We ran DFT (PBEsol) on a (10-10) film of MnNbAs2 (about 9 Å thick) and found that its WF is 4.83 eV.

When the (111) surface of Ag (Fm-3m) is measured, the work function is 4.5 eV (single crystal, (111) face, 298 K, UPS secondary electron cutoff). When the (111) surface of Ag (Fm-3m) (7.2 Å film) is calculated with r2SCAN+rVV10, the WF is 4.65 eV.

We ran DFT (PBEsol) on the (100) surface of GaAl2N2As (I-4m2) (6.8 Å film) and found that its WF is 3.61 eV.

We ran MS2 on a (10-10) film of Li3LaBi2 (about 12 Å thick, with Ag for the outermost Li) (remark: doubtful) and found that its WF is 4.44 eV.

When a sheet of GeSb2Se4 (R3m) (2 layers) is calculated with AM05 (remark: doubtful), the WF is 4.45 eV.

When the (100) surface of orthorhombic FeNiB$_2$ (Pmn2$_1$) (slab thickness = 6.1 Å) is calculated with RPBE (remark: doubtful), the WF is 4.79 eV.

When the (11$\bar{2}$0) surface of hexagonal AgAl (P$\bar{6}$m2) (slab thickness = 7.4 Å) is calculated with PBE+D3(BJ), the WF is 4.19 eV.

When the (110) surface of tetragonal ordered PtCd$_{0.5}$Zn$_{0.5}$ (P4/mmm) (slab thickness = 6.1 Å) is calculated with DFT-LDA, the WF is 4.76 eV.

In the lab, TiN (Fm-3m) shows a work function of 4.7 eV. When the (110) surface of rock-salt TiN (slab thickness = 8.9 Å) is calculated with DFT (PBE), the WF is 3.04 eV.

We ran DFT (PBEsol) on the (100) surface of monoclinic Ti$_3$Cr$_2$N$_5$ (C2/m) (slab thickness = 17.0 Å) and found that its WF is 3.66 eV.

When the (11-20) surface of MoP (P-6m2) (6.4 Å film) is calculated with DFT (PBE), the WF is 4.67 eV.

We ran DFT (PBEsol) on a (100) film of SiO2 (about 8 Å thick, with Se for the outermost O) (remark: doubtful) and found that its WF is 3.70 eV.